Computed values

NbTaCN (Pmm2, #25), periodic 2/2 multilayer by MACE-MPA-0 (machine-learned potential) -> volume per atom 11.3 Å3/atom
MoS2, sheet by GGA-PBE -> IP 5.92 eV
PbSnSeTe (P4/mmm, #123) by r²SCAN -> ΔEf -0.41 eV per atom
ordered SbTa0.5Nb0.5C2 (P3m1, #156), periodic 1/1 multilayer by r2SCAN+D3(BJ) -> volume per atom 18.4 Å3/atom
ordered Cd0.75Hg0.25Se0.5Te0.5 (P3m1, #156) by GGA-PBE (remark: doubtful: it includes the strain energy of another functional's geometry) -> ΔEf -0.43 eV per atom
GeBi2SeTe3, isolated sheet, bilayer, one layer rotated by 180°, Se directly above Bi by rVV10 -> cell length a 4.326 Å, mean nearest-neighbour distance 3.018 Å, vertical distance between the top and bottom atoms 25.58 Å, center-to-center interlayer distance 14.21 Å
ordered CuAl0.5In0.5O2 (P3m1, #156), periodic 1/1 multilayer by MACE-MPA-0 (machine-learned potential) -> ΔEf -1.41 eV per atom
NbYBe2Si2 (P-3m1, #164) by r²SCAN -> volume per atom 14.9 Å3/atom